With r2SCAN+rVV10, we obtain for siloxane-bridged α-quartz SiO<sub>2</sub>(0001) with 7.0 HCl/nm² adsorbed on the bare surface (1.44 nm² surface cell) (remark: a rebuilt layer, which a real surface needn't reach) a vacuum-referenced VBM of the slab's upper half of -8.15 eV and a LUMO level of the upper half of the slab relative to vacuum of -1.70 eV.